Q: What does a model fitted to full electron-phonon transport (PBEsol, on bands fitted to HSE06's) give for tungsten sulfide (WS2) in R3m?
A: The highest direction-averaged hole power factor (PF), modeled by a fit to full matrix elements is 43 μW/(cm K²).